Calculated properties

* 2H-AlN, at 5 GPa: GW (G₀W₀@PBE) calculated electronic band gap 6.0 eV [observed: AlN (wurtzite, P63mc) at ambient pressure: band gap 5.9 eV (300 K)]
* VReS4 (vanadium rhenium sulfide), atomically thin sheet, biaxial in-plane strain ε = -1%: HSE06 IP 6.1 eV
* trigonal CsKBr2 (cesium potassium bromide) [P-3m1]: PBE minimum optical phonon frequency ω_min at the Γ point (imaginary modes negative) 47.22 cm-1, average high-frequency dielectric constant 2.533
* WMoTe4 (tungsten molybdenum telluride), atomically thin sheet, biaxial in-plane strain ε = +1.6%: PET-OMat-S (machine-learned potential) strain energy 6.075 meV atom⁻¹, mean in-plane stress (σ_xx + σ_yy)/2 (negative in compression) 1.598 N/m